[BLYP] ruthenium nickel silicide (RuNi2Si6) (P-3m1), +2.4% (0001) biaxial strain: density of states within about 0.2 eV of the Fermi level = 0.285 states/eV per atom
[DFT (PBE)] Ag2H2OTe (Pm): volume = 18.6 Å³/atom
[DFT (PBEsol)] scandium indium aluminum oxide (ScInAl2O6) (R3), +1% (11-20) biaxial strain: lowest optical phonon at the zone centre (negative if imaginary) = 169.2 cm⁻¹
[PW91] ordered Cs0.5Rb0.5Cl (P4/mmm), +2% (001) biaxial strain: computed band gap = 4.70 eV
[SevenNet-l3i5 (machine-learned potential)] ordered Ge0.5Si2.5N4 (I-4), +0.75% [110] uniaxial strain: energy relative to the unstrained cell = 0.668 meV/atom, uniaxial stress, positive in tension = 2.799 GPa
[HSE06@PBE] NbHfCaLiO6 (F-43m): computed band gap = 4.46 eV
[DFT-LDA] tantalum tungsten molybdenum sulfide (TaWMoS6), free-standing 2D crystal: density of states within about 0.2 eV of the Fermi level = 0.345 states/eV per atom
[DFT (PBEsol)] In6P3As2Sb (P-4m2): elastic constant C44 = 35.35 GPa, Poisson's ratio (Hill average) = 0.298, Vickers hardness (empirical estimate) = 4.073 GPa, longitudinal speed of sound in a polycrystal = 4.228 km/s, transverse speed of sound in a polycrystal = 2.267 km/s, elastic Debye temperature = 248.9 K